[DFT-LDA] parallel bilayer of MoGe2N4 in AbBcBbA AbBcBbA stacking, site order: bottom to top, uppercase = anion (remark: not checked against measurements): energy referenced to the AbBcBbA BcCaCcB stacking configuration = 53.79 meV per unit cell, vertical separation between the closest atomic planes of neighboring layers = 3.570 Å